Computed values

r2SCAN on HSE06 geometries predicts that a defect pair of a missing O atom and a Ca substitutional on Hf in monoclinic HfO2 (charge -1, spin 1/2, on the O site with 3 Hf at a mean 2.08 Å, about C1 symmetry, nucleus: O with 3 Hf at 2.09 to 2.22 Å and 1 Ca at 2.33 Å, 4.52 Å from the atom with the most spin) (remark: in a test radical the isotropic part was over 25% off the all-electron value) has a Fermi contact hyperfine coupling a_iso of ¹⁷O of -8.75 MHz and an anisotropic part b of the ¹⁷O hyperfine interaction (A∥ = a_iso + 2b) of -3.13 MHz.